We ran r2SCAN+rVV10 on a top Cd atom (originally bonded to 7 F) carrying 1 HCOO (the surface has 1 F fewer) on CdF2 surface with (111) orientation (1.50 nm² cell) (remark: a state may be metastable) and found that its Bader charge on Cd is 1.51 e, its total Bader charge of the ligands is -0.69 e, its Δz of the Cd atom (positive outward) is 0.00 Å, its smallest bond length linking the cadmium atom to the surface is 2.30 Å and its no. of Cd-surface bonds left is 6.